S on O's site in HfZrO4 (P21) (an ordered alloy, on the 2a site with 2 Zr + 1 Hf + 1 O neighbours at a mean 2.21 Å) was studied in r2SCAN meta-GGA, where its Bader charge of the S atom in charge state +6 equals 2.49 e.